* PtPbAsO₆ [P312]: r²SCAN D(E) averaged from about 0.4 eV below to about 0.4 eV above EF 0.316 states/eV per atom
* CuAl₂O₄ [I4₁/amd]: PBEsol+D3(BJ) D(E) averaged from about 0.4 eV below to about 0.4 eV above EF 0.487 states/eV per atom, spin polarisation near the Fermi level -68.99 %, largest local spin magnetic moment μ_spin 0.635 μB
* Na2LiAu3 [P63/mmc], Ag substituting for Na, 1 in 12: GAM D(E) averaged from about 0.4 eV below to about 0.4 eV above EF 0.282 states/eV per atom
* D0c Pt₃Al, Nb_Al defect, 25% Nb doping: PBEsol+SOC D(E) averaged from about 0.4 eV below to about 0.4 eV above EF 0.458 states/eV per atom
* ordered In₀.₁₂₅Ga₀.₈₇₅ [I4/mmm]: HISS D(E) averaged from about 0.4 eV below to about 0.4 eV above EF 0.346 states/eV per atom
* Ti5Al2C3 [R-3m]: r2SCAN+rVV10 D(E) averaged from about 0.4 eV below to about 0.4 eV above EF 0.325 states/eV per atom
* Y₃AgIn₃Ge₂ [P31m], neutral Agᵢ defect, supercell size: 27 atoms: HSE D(E) averaged from about 0.4 eV below to about 0.4 eV above EF 0.355 states/eV per atom
* FeCo₆P₄ [P6̄m2]: GGA-PBEsol (remark: not the ground state) D(E) averaged from about 0.4 eV below to about 0.4 eV above EF 0.845 states/eV per atom, spin polarisation near the Fermi level -37.71 %, largest local spin magnetic moment μ_spin 2.639 μB
* BaBi₄O₆Br₂ [I4/mmm], neutral V_O defect (next to 4 Bi), supercell size: 26 atoms: HISS D(E) averaged from about 0.4 eV below to about 0.4 eV above EF 0.010 states/eV per atom
* YB₆ [Pm3̄m], Ta_Y defect, 1 out of 4: vdW-DF3-opt2 D(E) averaged from about 0.4 eV below to about 0.4 eV above EF 0.177 states/eV per atom
* CsCl-type PdIn, Ti_In defect, 25% Ti doping: HSE D(E) averaged from about 0.4 eV below to about 0.4 eV above EF 0.470 states/eV per atom, spin polarisation near the Fermi level 27.37 %, M_tot per cell 1.995 μB, largest local spin magnetic moment μ_spin 1.496 μB
* UFe₈Al₄ [C2/m]: rMS-RPBEl (remark: doubtful) D(E) averaged from about 0.4 eV below to about 0.4 eV above EF 0.902 states/eV per atom, spin polarisation near the Fermi level -29.47 %, largest local spin magnetic moment μ_spin 2.060 μB
* MgRh₃In₂ [P4/mmm], Pb_In defect, 1 out of 8: GGA-PBEsol (remark: doubtful: the average over energy may be far from the value at the Fermi level itself, and can even change the other way) D(E) averaged from about 0.4 eV below to about 0.4 eV above EF 0.304 states/eV per atom
* Cu₄GaTe₅ [Cm], neutral V_Te defect (site 3 of 5), supercell size: 30 atoms: BEEF-vdW D(E) averaged from about 0.4 eV below to about 0.4 eV above EF 0.582 states/eV per atom
* Ag₃GaBi₃S₈ [R3̄m], neutral V_Bi defect, supercell size: 30 atoms: r2SCAN-L D(E) averaged from about 0.4 eV below to about 0.4 eV above EF 0.513 states/eV per atom
* Mg7TiH16 [Fm-3m], neutral Ti interstitial, 24-atom cell: rMS-RPBEl D(E) averaged from about 0.4 eV below to about 0.4 eV above EF 0.133 states/eV per atom, M_tot per cell 1.032 μB, largest local spin magnetic moment μ_spin 0.628 μB
* RuAl₁₂ [Im3̄], neutral Cᵢ defect, supercell size: 26 atoms: HSE D(E) averaged from about 0.4 eV below to about 0.4 eV above EF 0.261 states/eV per atom
* Sc₂TiMnSi₂ [P4̄m2], Fe_Mn defect, 1 out of 4: r²SCAN (remark: doubtful) D(E) averaged from about 0.4 eV below to about 0.4 eV above EF 0.622 states/eV per atom, spin polarisation near the Fermi level -15.00 %, M_tot per cell 4.803 μB, largest local spin magnetic moment μ_spin 3.273 μB
* Co3CuAl4 [P4/mmm], Ge substituting for Al (13-fold site), 1 in 16: r²SCAN (remark: doubtful: the cells may be in different spin or electronic states, so their differences needn't come from the stated change) D(E) averaged from about 0.4 eV below to about 0.4 eV above EF 0.310 states/eV per atom, M_tot per cell 2.834 μB
* CuNiCo₆Al₄ [I4/mmm]: HSE12s (remark: doubtful: the cell isn't fully relaxed) D(E) averaged from about 0.4 eV below to about 0.4 eV above EF 0.323 states/eV per atom, spin polarisation near the Fermi level -36.33 %, largest local spin magnetic moment μ_spin 1.964 μB, energy relative to the composition-weighted average of CuCo₃Al₂ and NiCo₃Al₂ in their P4/mmm forms 28.69 meV/atom
* BaSr₂Ga₂Al₃ [P6₃/mmc], Tl_Ga defect, 1 out of 8: r²SCAN D(E) averaged from about 0.4 eV below to about 0.4 eV above EF 0.377 states/eV per atom
* Au3Sn2Sb [C2/c]: GGA-PBEsol D(E) averaged from about 0.4 eV below to about 0.4 eV above EF 0.381 states/eV per atom, Voigt–Reuss–Hill shear modulus 17.75 GPa, Young's modulus (Voigt–Reuss–Hill average) 49.43 GPa, Poisson's ratio from the Hill-averaged bulk and shear moduli 0.393, longitudinal sound velocity vl (polycrystalline) 3.073 km/s, vt (polycrystal) 1.292 km/s
* GeSi₃C₃Sn [Pm]: DFT-LDA D(E) averaged from about 0.4 eV below to about 0.4 eV above EF 0.105 states/eV per atom
* CrAg₃S₄ [I4̄2m]: TM D(E) averaged from about 0.4 eV below to about 0.4 eV above EF 0.379 states/eV per atom, spin polarisation near the Fermi level 64.75 %, largest local spin magnetic moment μ_spin 1.298 μB